DFT results

Calculations on layered hexagonal GaN co-doped with 16.7 cat% Zn and 16.7 cat% Ti, held flat (in-plane lattice fixed to that of wurtzite (0001) at +2% biaxial strain, one Ga₃₂Zn₈Ti₈N₄₈ special quasirandom structure) with HSE06 on r²SCAN+rVV10 geometries (remark: not checked against measurements) yield an energy above the wurtzite film of 325.2 meV per formula unit.
With r²SCAN+rVV10, we obtain for Si-doped layered hexagonal AlN with charge-compensating cation vacancies (Si on 6.25%, vacancies on 2.08% of cation sites), layers held flat (in-plane lattice fixed to that of wurtzite (0001) at -2% biaxial strain, one Al₄₄Si₃N₄₈ special quasirandom structure) (remark: not checked against measurements) an energy above the wurtzite film of 557.7 meV per formula unit.
With r²SCAN+rVV10, we obtain for layered hexagonal AlN co-doped with 8.33 cat% Mg and 8.33 cat% Zr, held flat (in-plane lattice fixed to that of wurtzite (0001) at -1% biaxial strain, one Al₄₀Mg₄Zr₄N₄₈ special quasirandom structure) (remark: not checked against measurements) an energy above the wurtzite film of 395.3 meV per formula unit.
Calculations on layered hexagonal AlN co-doped with 16.7 cat% Mg and 16.7 cat% Ti, held flat (in-plane lattice fixed to that of wurtzite (0001) at 0% biaxial strain, one Al₃₂Mg₈Ti₈N₄₈ special quasirandom structure) with HSE06 on r²SCAN+rVV10 geometries (remark: not checked against measurements) yield an energy above the wurtzite film of 253.3 meV per formula unit.
With HSE06 on r²SCAN+rVV10 geometries, we obtain for layered hexagonal AlN co-doped with 8.33 cat% Ca and 8.33 cat% Ti, held flat (in-plane lattice fixed to that of wurtzite (0001) at +1% biaxial strain, one Al₄₀Ca₄Ti₄N₄₈ special quasirandom structure) (remark: not checked against measurements) an energy above the wurtzite film of 295.3 meV per formula unit.
With r²SCAN+rVV10, we obtain for Al₀.₆₇Sc₀.₃₃N, layered hexagonal, buckling suppressed by constraint, Y dopant on 16.7% of cation sites (in-plane lattice fixed to that of wurtzite (0001) at +2% biaxial strain, one Al₂₄Sc₁₆Y₈N₄₈ special quasirandom structure) (remark: not checked against measurements) an energy above the wurtzite film of 95.6 meV per formula unit.